First-principles data

Na2ScBiS4 (No. 10) by DFT (r2SCAN) → average distance from the Bi site to its 6 nearest neighbors 2.791 Å